When N at the (10-12)[1-210] symmetric tilt grain boundary in hcp Ru (1.46 solute atoms per nm²) is calculated with RPBE (remark: the same calculation in r2SCAN missed its lab check), the segregation energy from its most stable site in bulk Ru (negative if bound) (most stable site) is -0.97 eV.